Simulation summary

Task: estimate the r2SCAN+rVV10 result for a bilayer of BiTeCl (Te-Bi-Cl from the bottom) with its upper layer shifted 5/6 of the cell's long diagonal from AbC CbA stacking (sites lettered from the bottom, anions in capitals, AbC AcB is at 1/3) (remark: not checked against measurements).
Answer: relative energy ΔE (reference: AbC AcB stacking) 53.73 meV per unit cell, vertical separation between the closest atomic planes of neighboring layers 3.559 Å and dipole potential step (upper vacuum relative to lower vacuum) -1944.6 mV

Task: estimate the rev-vdW-DF2 result for a bilayer of ZrSSe (S-Zr-Se from the bottom) on ZrSe2 midway between AbC AcB and AbC BaC stacking (sites lettered from the bottom, anions in capitals, strained to a common lattice) (remark: not checked against measurements; sensitive to the choice of valence shells).
Answer: relative energy ΔE (reference: AbC AcB stacking) 11.94 meV per unit cell and vertical separation between the closest atomic planes of neighboring layers 3.112 Å

Q: What does r2SCAN+rVV10 give for a van der Waals heterobilayer of MgCl2 on PtS2, antiparallel, with an interlayer shift halfway between AbC AcB and AbC BaC stacking (registry given bottom first, anions in caps, strained to a shared lattice constant a) (remark: not checked against measurements)?
A: The relative energy ΔE (reference: AbC AcB stacking) is 11.74 meV per unit cell, the vertical separation between the closest atomic planes of neighboring layers is 3.232 Å and the dipole potential step (upper vacuum relative to lower vacuum) is 138.5 mV.

Task: estimate the rev-vdW-DF2 result for a bilayer of BiTeBr (Br-Bi-Te from the bottom) on BiTeBr (Te-Bi-Br from the bottom) midway between AbC AcB and AbC BaC stacking (sites lettered from the bottom, anions in capitals) (remark: not checked against measurements; sensitive to the choice of valence shells).
Answer: relative energy ΔE (reference: AbC AcB stacking) 18.99 meV per unit cell and vertical separation between the closest atomic planes of neighboring layers 3.103 Å

Task: estimate the r2SCAN+rVV10 result for a van der Waals heterobilayer of CdCl2 on HfSe2, antiparallel, with an interlayer shift halfway between AbC AcB and AbC BaC stacking (registry given bottom first, anions in caps, strained to a shared lattice constant a) (remark: not checked against measurements).
Answer: relative energy ΔE (reference: AbC AcB stacking) 16.64 meV per unit cell, vertical separation between the closest atomic planes of neighboring layers 3.225 Å and dipole potential step (upper vacuum relative to lower vacuum) 51.2 mV

Task: estimate the optB86b-vdW result for monolayer CdCl2 on monolayer SnSe2 in antiparallel AbC BaC stacking (registry given bottom first, anions in caps, strained to a shared lattice constant a) (remark: not checked against measurements; sensitive to the choice of valence shells).
Answer: relative energy ΔE (reference: AbC AcB stacking) 0.56 meV per unit cell and vertical separation between the closest atomic planes of neighboring layers 3.070 Å

Task: estimate the rev-vdW-DF2 result for a bilayer of ZrSSe (S-Zr-Se from the bottom) in AbC CbA stacking (atomic planes listed from the bottom, A/B/C for anions and a/b/c for cations) (remark: not checked against measurements; sensitive to the choice of valence shells).
Answer: relative energy ΔE (reference: AbC AcB stacking) 61.18 meV per unit cell and vertical separation between the closest atomic planes of neighboring layers 3.517 Å

Q: What does LDA give for a van der Waals heterobilayer of MgCl2 on SnS2, antiparallel, with an interlayer shift halfway between AbC AcB and AbC BaC stacking (registry given bottom first, anions in caps, strained to a shared lattice constant a) (remark: not checked against measurements)?
A: The relative energy ΔE (reference: AbC AcB stacking) is 11.29 meV per unit cell, the vertical separation between the closest atomic planes of neighboring layers is 3.097 Å and the dipole potential step (upper vacuum relative to lower vacuum) is 108.7 mV.